Simulation summary

Q: What does PBE give for the La2Sb(110) surface (Pnnm)?
A: The work function Φ is 2.32 eV.

Task: estimate the rev-vdW-DF2 result for ScSeI (Pmmn).
Answer: net magnetic moment μ 0.00 μB/atom

Q: What does r2SCAN give for Y5AgSn3 (P63/mcm)?
A: The atomic volume is 26.9 Å³/atom.

Q: What does r2SCAN give for ZrTi2Ge (P4/mmm)?
A: The atomic volume is 18.1 Å³/atom.

Q: What does r²SCAN give for germanium containing 10^20.2 gallium atoms per cm³ and grown at 600 °C (remark: an upper limit)?
A: The log10 of the number of compensating elementary charges per cm³ is 12.

Task: estimate the HSE06 result for Pd2CuAg5 (I4mm).
Answer: calculated electronic band gap 0.00 eV

Task: estimate the PBE result for ThIrSi (P4/nmm).
Answer: atomic volume 20.2 Å³/atom

Task: estimate the r2SCAN result for HgSbO3 (P-1).
Answer: net magnetic moment μ 0.00 μB/atom